{"formula": "In-Ga-Zn oxide (amorphous, 1:1:4 metal atomic ratio)", "case": "11 O atoms (those within 4 Å of the defect) at interstitial H (charge -1; as H on metal; nearest metals Zn at 1.7 Å, Zn at 1.7 Å, In at 2.8 Å, Ga at 3.0 Å and Zn at 3.4 Å)", "xc": "DFT (r2SCAN)", "remark": "not checked against measurements; a learned potential made the glass; usually not the lowest form at this charge; without the cell's charged background, about 0.2 eV higher per unit of positive charge", "average defect-induced change in the initial-state O 1s binding energy of the same atoms [eV]": -0.05}
{"formula": "a-InGaZnO4 (cooling rate 3 K/ps)", "case": "12 O atoms (those within 4 Å of the defect) at an O vacancy (charge +2; the missing O was bonded to 2 In, 1 Ga and 1 Zn; nearest metals In at 2.3 Å, Zn at 2.4 Å, In at 2.4 Å, Ga at 2.7 Å and Zn at 3.2 Å)", "xc": "DFT (r2SCAN)", "remark": "not checked against measurements; a learned potential made the glass; without the cell's charged background, about 0.2 eV higher per unit of positive charge", "average defect-induced change in the initial-state O 1s binding energy of the same atoms [eV]": 0.36}
{"formula": "In-Ga-Zn oxide (amorphous, 3:1:1 metal atomic ratio)", "case": "11 non-hydroxyl O atoms (those within 4 Å of the defect) at interstitial H (charge -1; as a hydroxyl; nearest metals In at 2.7 Å, In at 2.8 Å, In at 2.9 Å, In at 3.0 Å and Zn at 3.1 Å)", "xc": "DFT (r2SCAN)", "remark": "not checked against measurements; a learned potential made the glass; metals trap two of the electrons, and in HSE06 such forms are almost never as stable as charge +1; includes a lasting rearrangement of the glass; without the cell's charged background, about 0.2 eV higher per unit of positive charge", "average defect-induced change in the initial-state O 1s binding energy of the same atoms [eV]": -0.06}
{"formula": "amorphous Ga2O3", "case": "12 non-hydroxyl O atoms (those within 4 Å of the defect) at interstitial H (charge +1; as a hydroxyl; nearest metals Ga at 2.4 Å, Ga at 2.5 Å, Ga at 3.0 Å, Ga at 3.3 Å and Ga at 3.4 Å)", "xc": "DFT (r2SCAN)", "remark": "not checked against measurements; a learned potential made the glass; without the cell's charged background, about 0.2 eV higher per unit of positive charge", "average defect-induced change in the initial-state O 1s binding energy of the same atoms [eV]": 0.15}
{"formula": "In2O3 in the amorphous phase", "case": "15 O atoms (those within 4 Å of the defect) at an O vacancy holding one H (charge +1; as H on metal; the missing O was bonded to 3 In; nearest metals In at 2.3 Å, In at 2.7 Å, In at 2.8 Å, In at 2.8 Å and In at 3.6 Å)", "xc": "DFT (r2SCAN)", "remark": "not checked against measurements; a learned potential made the glass; without the cell's charged background, about 0.2 eV higher per unit of positive charge", "average defect-induced change in the initial-state O 1s binding energy of the same atoms [eV]": 0.09}
{"formula": "amorphous In-Ga-Zn oxide (In:Ga:Zn = 5:1:3)", "case": "10 O atoms (those within 4 Å of the defect) at an O vacancy (charge +2; the missing O was bonded to 2 In and 2 Zn; nearest metals In at 2.4 Å, Zn at 2.5 Å, Zn at 2.5 Å, In at 2.7 Å and Zn at 3.0 Å)", "xc": "DFT (r2SCAN)", "remark": "not checked against measurements; a learned potential made the glass; without the cell's charged background, about 0.2 eV higher per unit of positive charge", "average defect-induced change in the initial-state O 1s binding energy of the same atoms [eV]": 0.36}
{"formula": "In-Ga-Zn oxide (amorphous, 4:2:3 metal atomic ratio)", "case": "12 O atoms (those within 4 Å of the defect) at an O vacancy (charge 0; the missing O was bonded to 2 In and 1 Ga; nearest metals Ga at 1.4 Å, In at 1.8 Å, In at 2.3 Å, Zn at 2.7 Å and Zn at 3.4 Å)", "xc": "DFT (r2SCAN)", "remark": "not checked against measurements; a learned potential made the glass", "average defect-induced change in the initial-state O 1s binding energy of the same atoms [eV]": -0.02}